compound & space group & case & method & remark & result \\
\hline
rutile GeO$_2$ & No. 136 & $\mathrm{V_{Ge}}$, charge 0, spin 1, about Cs symmetry, nucleus: O with 3 Ge at 1.83 to 1.90 Å, 4.49 Å from the atom with the most spin, mean of 2 alike & DFT-HSE06 & a lower, rearranged state exists; the state is in doubt; the ground state is unsure & principal ¹⁷O hyperfine value (smallest in size) -1.65 MHz; principal ¹⁷O hyperfine value (middle in size) -1.69 MHz; principal ¹⁷O hyperfine value (largest in size) -3.95 MHz; core-polarization part of the isotropic ¹⁷O hyperfine coupling 0.51 MHz \\
gas-phase ion-pair formation e⁻ + AlMe(OMe) → AlMe⁺ + OCH3⁻ + e⁻ & - & - & ωB97M-V//ωB97X-D3(BJ) & not checked against measurements & thermochemical threshold energy at 0 K 9.46 eV \\